| Compound | Functional | Remark | Adatom binding energy relative to the free atom (negative = bound) [eV] |
|---|---|---|---|
| germanium adatom on tungsten (100) | r2SCAN+rVV10 | not checked against measurements; the program warned about an electronic state; the slab's magnetism may be an artefact | -6.512 |
| platinum adatom on copper (110) | r2SCAN+rVV10 | this method missed its lab check on metal adatoms | -5.841 |
| single Mg adatom on H/Ru(0001) (θ_H = 1 ML in fcc hollows) | RPBE | the same calculation in r2SCAN+rVV10 missed its lab check on metal adatoms | -0.893 |
| single Co adatom on the Ta_0.75Mg_0.25 top layer of Ta(110) | RPBE | the same calculation in r2SCAN+rVV10 missed its lab check on metal adatoms; functionals disagree on its spin; the added element's arrangement is assumed | -4.441 |